DFT results

According to HSE12s, Ga5In2As4Sb3 (R3m) has a calculated band gap of 0.00 eV.